Calculated properties

reaction Ru(cyclo[C(CH2CH3)CCHCHCH])(EtCp)* → Ru(EtCp)* + cyclo[C(CH2CH3)CCHCHCH]* on Ru(10-15)
functional: harmonic transition-state theory on optB88-vdW//rev-vdW-DF2
remark: the same calculation in rev-vdW-DF2 missed its lab check on barriers; the barrier may be too low, as DFT didn't follow the whole path
200 °C forward rate constant, log10(k/s⁻¹): 0.8
300 °C forward rate constant, log10(k/s⁻¹): 2.8
400 °C forward rate constant, log10(k/s⁻¹): 4.2
log10 of the reverse rate constant in s⁻¹ at 300 °C, per site at unit coverages: 1.1

reaction Rh(Cp)* → Rh(cyclo[CCHCHCHCH])* + H* on Rh(211)
functional: harmonic transition-state theory on optB88-vdW//rev-vdW-DF2
remark: the same calculation in rev-vdW-DF2 missed its lab check on barriers
200 °C forward rate constant, log10(k/s⁻¹): 3.7
300 °C forward rate constant, log10(k/s⁻¹): 5.4
400 °C forward rate constant, log10(k/s⁻¹): 6.7
log10 of the reverse rate constant in s⁻¹ at 300 °C, per site at unit coverages: 6.2

the reaction MoH* → Mo* + H* on Mo(111)
functional: harmonic transition-state theory on optB88-vdW//rev-vdW-DF2
remark: the same calculation in rev-vdW-DF2 missed its lab check on barriers
200 °C forward rate constant, log10(k/s⁻¹): 10.9
300 °C forward rate constant, log10(k/s⁻¹): 11.3
400 °C forward rate constant, log10(k/s⁻¹): 11.6
log10 of the reverse rate constant in s⁻¹ at 300 °C, per site at unit coverages: 11.5

reaction star-C4* → CCC* + C* on Al/Ni-terminated NiAl(110), star-C4: three bare carbon atoms around a fourth
functional: harmonic transition-state theory on optB88-vdW//rev-vdW-DF2
remark: the same calculation in rev-vdW-DF2 missed its lab check on barriers
200 °C forward rate constant, log10(k/s⁻¹): 5.9
300 °C forward rate constant, log10(k/s⁻¹): 7.2
400 °C forward rate constant, log10(k/s⁻¹): 8.2
log10 of the reverse rate constant in s⁻¹ at 300 °C, per site at unit coverages: -4.4